| formula | theory | remark | log10 of the rate constant for desorption in s⁻¹ at 200 °C | log10 of the rate constant for desorption in s⁻¹ at 300 °C | log10 of the rate constant for desorption in s⁻¹ at 400 °C |
|---|---|---|---|---|---|
| SiH2I2 adsorbed on Cu(111) | detailed balance with unit sticking on r2SCAN+rVV10//rev-vdW-DF2 | the same calculation in rev-vdW-DF2 missed its lab check on binding energies; an adsorbate has partly split; some starts fell apart, so it may be short-lived | -11.1 | -6.4 | -3.1 |